Computed values

Within HSE06 on r²SCAN geometries, an O atom (bonded to 2 In and 2 Zn at 2.01 to 2.20 Å) in low-density a-InGaZnO$_4$ (ρ = 5.24 g/cm³) (defect-free, quenched sample 4) (remark: such values missed their lab check; a learned potential made the glass) is found to have a ¹⁷O C_Q of 3.15 MHz.